Calculated properties

- hafnium aluminum boride Hf3AlB8 [P6/mmm]: r2SCAN bulk modulus 234 GPa
- tantalum niobium iron boride TaNbFe2B2 [Amm2]: r2SCAN bulk modulus 233 GPa
- TiFePd6 intermetallic [P4/mmm]: r2SCAN bulk modulus 191 GPa
- CuTh2(PO4)3 [C2/c]: r2SCAN bulk modulus 115 GPa
- YFeNi intermetallic [Imma]: r2SCAN bulk modulus 103 GPa
- CaGeSeO6 [P-31c]: r2SCAN bulk modulus 128 GPa
- MnFe3Co8Ga4 intermetallic [R-3m]: r2SCAN bulk modulus 198 GPa
- ScCoNiIn intermetallic [F-43m]: r2SCAN bulk modulus 123 GPa